Within HSE06-D3(BJ)//r2SCAN+rVV10, the etch step (*O)2SiF2 + H(g) → (*O)SiHF2 + *O• (H• breaking the Si-O back bond, from the Si side) on amorphous SiO₂ surface with 4.1 fluorine atoms per square nanometer (before its 1.60 Å bond breaks, one Si at the site has bonded neighbors F at 1.56, 1.58 Å and O at 1.60, 1.61 Å, simulation cell area 1.45 nm²) (remark: one edge is a state of the slab's back; one patch of a glass that a learned potential made; one site of one small amorphous model; the surface is metastable, as it has a lower form) is found to have a theoretical gap between the highest occupied and lowest unoccupied levels of the thin slab before reaction, including surface states of 7.63 eV, a pre-reaction highest occupied energy level of the slab with respect to vacuum of -9.82 eV, a slab LUMO energy vs. vacuum before the reaction step of -2.19 eV, a theoretical thin-slab band gap including surface states at the transition state of 1.22 eV and a theoretical E_g of the thin slab with adsorbed products, surface states included of 3.51 eV.
Within HSE06 ΔSCF on r2SCAN geometries, an O vacancy defect paired with O-site N in monoclinic HfO₂ (P2₁/c, no. 14) (charge -1, on the O site with 4 Hf at 2.14 to 2.25 Å, atom: O with 3 Hf at 2.02 to 2.15 Å and 1 N at 2.56 Å, 2.6 Å from the defect) (remark: such values missed their lab check) is found to have an O 1s binding energy shift with respect to the corresponding site in the pristine bulk of -0.47 eV and an O 1s core-level shift with respect to the site-averaged pristine bulk value of -0.73 eV.
Within r2SCAN, O-site C in beta-Ga₂O₃ (C2/m, no. 12) (O site with 3 Ga ligands, mean bond length 1.87 Å, net spin moment 1 μB when the charge is +5 and 0 μB when it is +4) (remark: it has rearranged away from the named sites; the same atoms are lower as another defect; an unsure charge correction; one vibration describes it poorly; one charge would lose its carrier to a band; the host also self-traps holes; from an extrapolated curve; such barriers missed their lab check, and real ones can be far lower) is found to have a Marcus-theory energy barrier to hole capture, initial charge +4 of 0.56 eV.
A free-standing 0.38 nm thick (100) film of Rh (Fm-3m) (2 atomic layers) was studied in PBEsol on rescaled r2SCAN geometries (remark: this method missed its lab check on elements' work functions), where its work function Φ equals 5.30 eV.
Within HSE06, vanadium on W's site beside O on Se's site in free-standing monolayer 2H-WSe2 is found to have a ground-state charge for electron chemical potential at midgap of -1 e, a most positive stable charge state of 0.00 e and a minimum stable defect charge q_min of -1 e.
gas-phase AsOBr fragmenting into AsO and atomic bromine was studied in ωB97M-V//ωB97X-D3(BJ) (remark: not checked against measurements), where its bond dissociation energy at 0 K equals 2.76 eV.
The SISF on (111) in Cu₃Pt (Pm3̄m, no. 221) (fault vector 1/3[1̄1̄2]) was studied in LDA on r2SCAN geometries (remark: the same calculation in r2SCAN missed its lab check), where its fault energy per unit area equals 34.0 mJ/m².
Within B2GP-PLYP-D3(BJ)//ωB97X-D3(BJ), the gas-phase ion-pair formation e⁻ + Al(NMe2)2 → Al(NMe2)⁺ + NMe2⁻ + e⁻ (remark: not checked against measurements) is found to have a 0 K thermochemical limit for the reaction of 9.34 eV.
Within CCSD(T)//ωB97X-D3(BJ), the reaction AlH₃(PH₃)(g) + e⁻ → AlH₂(PH₃)⁻(g) + H(g) (remark: not checked against measurements) is found to have a 0 K thermochemical limit for the reaction of 2.75 eV.
the gas-phase reaction PH2(OtBu) → PH2 + OtBu was studied in CCSD(T)//PBE0-D3(BJ) (remark: not checked against measurements), where its enthalpy of bond dissociation at 298 K equals 330.3 kJ/mol.
Within PBEsol + Landauer transport, the asymmetric 12.7° tilt grain boundary about [110], (-6 6 7)/(-7 7 5) in bcc Mo (remark: the same calculation in r2SCAN missed its lab check) is found to have a RA product of 0.487 fΩ m², a mean electron reflectivity of 37.9 % and an area-normalised Landauer conductance, G/A of 0.7792 ×10¹⁵ S/m².
Within PBEsol ΔSCF on r2SCAN geometries, an O atom (bonded to 2 Hf at 2.15 to 2.26 Å and 3 W at 2.20 to 2.58 Å; 1.6 Å into the amorphous HfO2 from the electrode's outer plane) in a stack of amorphous HfO₂ sandwiched between two W(110) electrodes (remark: atoms' shifts narrowly missed their lab check; one small model of the interface; the stack has a lower, rebuilt form; the oxide's binding energies are probably too high) is found to have an O 1s BE (vs. E_F, calibrated to one measured line) of 531.49 eV.